free-standing (001) slab of monoclinic (P21/c) HfO$_2$ with 6 cation layers, 2×1 cell, bare, doped with 1 Al for Hf and 1 interstitial H per 53 Å² cell, dopants in the second cation layer by LDA on r2SCAN+rVV10 geometries (remark: not checked against measurements) → energy of solution of aluminum from corundum and H$_2$O, forming monoclinic HfO$_2$ 0.416 eV per Al, vacuum-level offset of the doped film minus that of the undoped film (dopant-side face relative to the opposite face) -0.25 eV